First-principles data

Compound, System, Theory, Remark, "Equilibrium defect charge at E_F − E_V = 0, referenced to the 4H-SiC valence band [e]", Defect charge state with the Fermi level at the conduction band edge of 4H-SiC [e]
Si_C near the SiO2/4H-SiC polar-face interfaces (model 3), "in 4H-SiC at a depth of 3.8 Å from its Si-face (0001) interface with SiO2 (no. 1), 4 Si in the site's first shell", TASK, one site in one model; shallow levels aren't counted, 1, 0.00